Computed values

compound, space group, system, theory, remark, Fermi surface area summed over both spins [Å⁻²], mean Fermi velocity [×10⁵ m/s], density of states at the Fermi level [states/(eV atom)]
TiRuP, "P6̄2m, hexagonal", -, HSE06 hybrid DFT, not checked against measurements; the lattice has imaginary phonons at 295 K in one or more functionals, 15.0, 3.08, 0.486
HfAu₃, "Pmmn, orthorhombic", a < b setting, r2SCAN meta-GGA, not checked against measurements, 21.7, 6.57, 0.393